DFT results

According to transition-state theory on r2SCAN+rVV10, the reaction Ru(EtCp)2 → Ru(EtCp)* + EtCp* (Ru(EtCp)2 = bis(ethylcyclopentadienyl)ruthenium) on bare TiC(100) (1.21 nm² cell, gas at 10 Pa) (remark: this method missed its lab check on sticking probabilities; a structure isn't fully relaxed; crowded by its periodic images; with estimated vibrations) has a log10 of the pre-exponential factor for the reaction from the adsorbed state in s⁻¹ at 250 °C of 12.7 and a base-10 logarithm of the unimolecular rate constant from the adsorbed state in s⁻¹ at 250 °C of -8.2.
According to RPBE//r2SCAN+rVV10, the reaction Hf(MeCp)2Me2 → C14H19Hf* + H* (by C-H scission, on the surface's metal atoms; Hf(MeCp)2Me2 = dimethylbis(methylcyclopentadienyl)hafnium) on bare TiN(100) (1.78 nm² cell) (remark: not checked against measurements; other bonds change too) has an annealed-surface reaction energy, separated reactants to adsorbed products of 1.22 eV.
At the transition-state theory on r2SCAN+rVV10 level, the reaction O-H* + Y(MeCp)3 → O-Y(MeCp)2* + MeCpH (Y(MeCp)3 = tris(methylcyclopentadienyl)yttrium) at a full inhibitor layer of (dimethylamino)trimethylsilane (bound by SiMe3(NMe2) + H* → SiC3H9* + C2H7N; 2.5 per nm²), less one molecule per cell, on amorphous HfO<sub>2</sub> surface with an OH density of 6.7 nm⁻² (1.19 nm² surface unit cell, gas-phase pressure of 10 Pa) (remark: not checked against measurements; one patch of a glass that a learned potential made; with estimated vibrations) shows a log10 of the net rate per site in s⁻¹ at 150 °C, ignoring competing reactions of -6.3, a log10 of the net rate per site in s⁻¹ at 250 °C, ignoring competing reactions of -5.8 and a log10 of the net rate per site in s⁻¹ at 350 °C, ignoring competing reactions of -5.5.
At the transition-state theory on r2SCAN+rVV10 level, trihydrido(trimethylamine)aluminium adsorbed on a full inhibitor layer of butanethiol (bound by BuSH → C4H9S* + ½ H2; 6.1 per nm²), less one molecule per cell, on bare Cu(111) (1.48 nm² cell, gas at 10 Pa) (remark: not checked against measurements; it binds more strongly between the inhibitors; rates may be too high at low temperature; with estimated vibrations) shows a log10 of the equilibrium fractional coverage of the molecular (non-dissociated) precursor state at 250 °C, ignoring its reactions of -9.2.
According to transition-state theory on r2SCAN+rVV10, tricarbonyl(trimethylenemethane)ruthenium adsorbed on a full inhibitor layer of octylphosphonic acid (bound by OctPO3H2 + OH* → PC8H18O3* + H2O; 4.1 per nm²) on amorphous SiO<sub>2</sub> surface with an OH density of 4.1 nm⁻² (1.45 nm² surface unit cell) (remark: not checked against measurements; one patch of a glass that a learned potential made; the slab has a lower form; with estimated vibrations) has an activation energy for molecular desorption from the Arrhenius equation at 250 °C of 0.47 eV, a log10 of the attempt frequency for molecular desorption in s⁻¹ at 250 °C of 17.6, a log10 of the molecular desorption rate constant in s⁻¹ at 150 °C of 11.9 and a log10 of the molecular desorption rate constant in s⁻¹ at 250 °C of 13.0.
According to transition-state theory on rev-vdW-DF2//r2SCAN+rVV10, the reaction [C5H4N]H* + MoO2Cl2 → [C5H4N]MoO2Cl* + HCl at a full inhibitor layer of pyridine (bound by pyridine → C5H4N* + H*; 2.0 per nm²) on amorphous MoO<sub>3</sub>, OH coverage 4.1 nm⁻² (native MoOx model) (1.46 nm² surface unit cell, gas-phase pressure of 10 Pa) (remark: not checked against measurements; a structure isn't fully relaxed; from a constrained structure, not a true saddle; its electronic state is in doubt; one patch of a glass that a learned potential made; with estimated vibrations) has a base-10 logarithm of the unimolecular rate constant from the adsorbed state in s⁻¹ at 400 °C of 3.9.
According to transition-state theory on optB88-vdW//r2SCAN+rVV10, MoCl5 adsorbed on a full inhibitor layer of 3-hexyne (bound by hexyne → C6H9* + ½ H2; 3.2 per nm²), less one molecule per cell, on bare cubic TaN(100), distorted (1.54 nm² cell) (remark: not checked against measurements; its electronic state is in doubt; the ideal slab's distortion is peculiar to this cell; with estimated vibrations) has an activation energy for molecular desorption from the Arrhenius equation at 400 °C of 5.82 eV, a log10 of the molecular desorption rate constant in s⁻¹ at 250 °C of -36.5, a log10 of the molecular desorption rate constant in s⁻¹ at 400 °C of -24.0 and a log10 of the molecular desorption rate constant in s⁻¹ at 550 °C of -16.0.
At the r2SCAN+rVV10 level, H2O adsorbed on a full inhibitor layer of octylphosphonic acid (bound by OctPO3H2 + NH2* → PC8H18O3* + NH3; 4.3 per nm²) on amorphous Si3N4 with 4.3 NH2 and 4.3 NH per nm² (1.16 nm² cell) (remark: one patch of a glass that a learned potential made; the slab has a lower form) shows a closest H···O contact, H of the molecule to O of the surface of 1.61 angstrom, a closest O···H contact, O of the molecule to H of the surface of 1.79 angstrom and a Q<sub>Bader</sub>(adsorbate) of -0.01 e.
According to transition-state theory on rev-vdW-DF2//r2SCAN+rVV10, MoCl5 adsorbed on a full inhibitor layer of butanethiol (bound by BuSH → C4H9S* + ½ H2; 5.0 per nm²), less one molecule per cell, on O-precovered Mo(110) (θ = 0.5 ML, threefold hollows, 2×1 structure) (1.82 nm² surface unit cell, gas-phase pressure of 10 Pa) (remark: not checked against measurements; each molecule is taken to wait as the bound ion; the adsorbed precursor is ionized, so this holds only at about one per cell; the reference layer relaxed to a lower form; with estimated vibrations) has a log10 of the equilibrium fractional coverage of the molecular (non-dissociated) precursor state at 400 °C, ignoring its reactions of -4.0.
At the ωB97M-V//r2SCAN+rVV10 level, the reaction [C4H9S]* + HfCl4 → Cl* + [C4H9S]HfCl3 at a full inhibitor layer of butanethiol (bound by BuSH + NH2* → C4H9S* + NH3; 3.4 per nm²), less one molecule per cell, on Si(100)-(2×1) surface with one NH<sub>2</sub> and one H per dimer and all NH<sub>2</sub> groups aligned on one side of the row (1.18 nm² surface unit cell) (remark: not checked against measurements) shows an energy of the adsorbed products relative to the separated reactants of -0.86 eV.
According to transition-state theory on rev-vdW-DF2//r2SCAN+rVV10, the reaction Ru(tmm)(CO)3 → C7H5O3Ru* + H* (by C-H scission, and then H2O leaves to the gas; Ru(tmm)(CO)3 = tricarbonyl(trimethylenemethane)ruthenium) at a full inhibitor layer of butylphosphonic acid (bound by BuPO3H2 → PC4H10O3* + H*; 2.8 per nm²) on wurtzite CoO(0001) with 5.7 bridging OH per nm² (a model of cobalt's native oxide) (1.40 nm² cell, gas at 10 Pa) (remark: not checked against measurements; from a constrained structure, not a true saddle; the highest top is that of the by-product's leaving; this method nearly closes the oxide's gap; with estimated vibrations) has a log10 of the net rate per site in s⁻¹ at 150 °C, ignoring competing reactions of -29.6, a log10 of the net rate per site in s⁻¹ at 250 °C, ignoring competing reactions of -24.1 and a log10 of the net rate per site in s⁻¹ at 350 °C, ignoring competing reactions of -20.3.
At the rev-vdW-DF2//r2SCAN+rVV10 level, the reaction [C8H18O3P]H* + Ru(EtCp)2 → [C8H18O3P]Ru(EtCp)* + EtCpH (Ru(EtCp)2 = bis(ethylcyclopentadienyl)ruthenium) at a full inhibitor layer of octylphosphonic acid (bound by OctPO3H2 → PC8H18O3* + ½ H2; 5.7 per nm²), less one molecule per cell, on pristine Ru(0001) (1.57 nm² surface unit cell) (remark: not checked against measurements; a product has no bond to the surface, and might desorb; the reference layer relaxed to a lower form) shows an energy of the adsorbed products relative to the separated reactants of 2.17 eV.
According to transition-state theory on r2SCAN+rVV10, the reaction C6H17N2Si* + H2O → SiMe2(NMe2)2 + OH* at a full inhibitor layer of bis(dimethylamino)dimethylsilane (bound by SiMe2(NMe2)2 → SiC6H17N2* + ½ H2; 1.2 per nm²) on pristine Pt(111) (1.67 nm² surface unit cell, gas-phase pressure of 10 Pa) (remark: this method missed its lab check on layers' densities and losses) has a log10 k<sub>des</sub> (k<sub>des</sub> in s⁻¹) for the gaseous product at 250 °C of 5.8 and a base-10 logarithm of the reactive sticking coefficient, 250 °C of -14.2.
At the transition-state theory on r2SCAN+rVV10 level, the reaction [C4H9S]* + HfCl4 → Cl* + [C4H9S]HfCl3 at a full inhibitor layer of butanethiol (bound by BuSH + OH* → C4H9S* + H2O; 5.8 per nm²) on OH-terminated hexagonal La<sub>2</sub>O<sub>3</sub>(0001) at a coverage of 10.0 OH nm⁻² (1.20 nm² surface unit cell, gas-phase pressure of 10 Pa) (remark: not checked against measurements; a higher saddle may lie on the way; from a constrained structure, not a true saddle; other bonds change too; the slab has a lower form; the surface has many forms, and lower ones may exist; with estimated vibrations) shows a log10 of the pre-exponential factor for the reaction from the adsorbed state in s⁻¹ at 250 °C of 10.4 and a base-10 logarithm of the unimolecular rate constant from the adsorbed state in s⁻¹ at 250 °C of -9.8.
According to transition-state theory on rev-vdW-DF2//r2SCAN+rVV10, the reaction MoCl5 → MoCl4* + Cl* at a full inhibitor layer of 1,2-ethanedithiol (bound by ethanedithiol → C2H5S2* + ½ H2; 3.4 per nm²), less one molecule per cell, on pristine W(110) (1.48 nm² surface unit cell, gas-phase pressure of 10 Pa) (remark: not checked against measurements; an unconfirmed saddle; other bonds change too; the inhibitors move aside, over an unknown barrier; with estimated vibrations) has an activation energy of the reaction from the adsorbed state, from the local Arrhenius slope at 400 °C of 0.19 eV, a base-10 logarithm of the unimolecular rate constant from the adsorbed state in s⁻¹ at 400 °C of 11.8, a log10 k<sub>r</sub> (reverse reaction, k<sub>r</sub> in s⁻¹) at 400 °C of 8.7 and a log10(forward TOF / s⁻¹) at 400 °C, without the back reaction of 4.1.
According to optB88-vdW//r2SCAN+rVV10, the reaction O-H* + Hf(NMe2)4 → O-Hf(NMe2)3* + HNMe2 (Hf(NMe2)4 = tetrakis(dimethylamido)hafnium) at a full inhibitor layer of pyridine (bound by pyridine → pyridine*; 1.9 per nm²) on disordered RuO2 layer on Ru(0001), with 3.8 OH per nm² (a model of ruthenium's native oxide) (1.57 nm² cell) (remark: not checked against measurements; its electronic state is in doubt; one patch of a glass that a learned potential made; the reference layer relaxed to a lower form) has a ΔE‡ relative to the separated reactants of -1.68 eV, a change in transition-state energy on inhibition, inhibited minus uninhibited, most favourable site on each surface of 1.54 eV, an energy of the adsorbed products relative to the separated reactants of -2.43 eV and an energy of the separated products relative to the separated reactants of -2.55 eV.